At the r2SCAN level, Pr2Pt3Si5 (Ibam, #72) shows an E_f of -1.04 eV atom⁻¹. According to r²SCAN+SOC, AgScSi2O6 (C2/c, #15) has a spin-orbit-induced spin splitting in the valence band of 0.00 meV, an α (VB spin splitting) of 0.00 eV Å, a conduction band spin-splitting energy of 0.00 meV and a coefficient α of the linear-in-k spin splitting in the conduction band of 0.00 eV Å. According to r2SCAN, Cu4CoGe2S7 (C2, #5) has a magnetic moment of 0.00 μB/atom. At the r2SCAN level, V2Fe3Rh3 (Pmmm, #47) shows a V 3d PDOS at E_F (states/eV/V atom) of 0.93, a Fe 3d PDOS at E_F (states/eV/Fe atom) of 0.72 and a Rh 4d PDOS at E_F (states/eV/Rh atom) of 0.45. At the r2SCAN level, Ca2MgIn (Cmcm, #63) shows an unscreened free-electron (Drude) plasma energy of 3.17 eV, a lowest unscreened intraband plasma energy over electric-field directions of 2.75 eV, an energy of the lowest-lying plasmon of 10.54 eV, a plasmonic quality factor −ε_1/ε_2 at 633 nm of 0.87, a solar absorptance of an opaque sample of 34 % and a visible light transmittance of a 10 nm film of 39 %. At the r2SCAN level, Hf5TaC4 (C2/m, #12) shows a number of 5d electrons per hafnium atom in filled states of 2.9, a barycentre of the filled part of the Hf 5d band referenced to the Fermi energy of -2.95 eV, a number of 5d electrons per tantalum atom in filled states of 3.6, a number of 2p electrons per carbon atom in filled states of 3.3 and a barycentre of the filled part of the C 2p band referenced to the Fermi energy of -3.81 eV. According to r2SCAN, Y4Ge3 (I-43d, #220) (remark: metallic, and in good metals electrons carry most of the heat) has a ratio of bulk modulus to shear modulus of 1.55, a longitudinal acoustic velocity of 4.92 km/s, a speed of sound (transverse waves) of 2.90 km/s, a mean sound velocity v_m of 3.21 km/s, a Θ_D of 328 K and a minimum lattice thermal conductivity κ_min of 0.70 W m-1 K-1. According to r2SCAN, dilithium chromate (R-3, #148) has a m*_DOS (electrons) of 23 mₑ, a N_C (300 K) of 2.7e+21 cm⁻³, a spacing of the two lowest CBs of 0.00 eV, a hole mass of 14 mₑ, a valence band DOS mass of 14 mₑ and a N_V (300 K) of 1.2e+21 cm⁻³. According to r2SCAN, rubidium hexafluorobismuthate (R-3, #148) has a Bi–F nearest-neighbor distance of 2.01 angstrom and a Rb–F nearest-neighbor distance of 2.95 angstrom. At the r2SCAN level, PtInGe (R-3m) shows a N(E_F) of 0.33 per eV per atom. According to r2SCAN, BaNi2SbAs (P4/nmm, #129) has a reflectivity (450 nm) of 31 %, a reflectivity (550 nm) of 32 %, a reflectivity (633 nm) of 45 % and a reflectivity (650 nm) of 47 %. According to r²SCAN+rVV10, K3Np2PuSe6 (C2/m) has a spin splitting between the valence band edges of 1.59 eV and a fully spin-polarised energy range at the bottom of the conduction band of 0.85 eV. According to r²SCAN+U+rVV10, RbCo2SbCl8 (R-3, #148) has a m*_DOS (electrons) of 17 mₑ, a N_C (300 K) of 1.7e+21 cm⁻³, a CB1–CB2 separation within the CBM spin channel of 0.18 eV, a hole mass of 7.9 mₑ, a valence band DOS mass of 11 mₑ and a N_V (300 K) of 9.1e+20 cm⁻³. According to r²SCAN+rVV10 shifted to the HSE06 gap, C3H4N9O3Rb (P-1, #2) has a refractive index n at 32° from [100] (λ = 589 nm) of 1.65, a principal refractive index at 589 nm (32° from b) of 1.70 and a principal refractive index at 589 nm (axis inclined 30° to c) of 1.83. At the r²SCAN+rVV10 shifted to the HSE06 gap level, defect chalcopyrite cadmium indium telluride shows a refractive index n (λ → ∞) of 2.90, an electronic contribution to the dielectric constant of 8.40, a refractive index n (λ = 589 nm) of 3.43, a birefringence in the long-wavelength limit of 0.019, a birefringence at 589 nm of 0.022 and an energy at which direct absorption first reaches 1 per micrometre of 1.72 eV. At the r2SCAN level, Nb3Rh2Ir3 (Pmmm) shows a C11 of 463 GPa, a C12 of 211 GPa, a C13 of 190 GPa, a C22 of 398 GPa, a C23 of 226 GPa and a C33 of 391 GPa.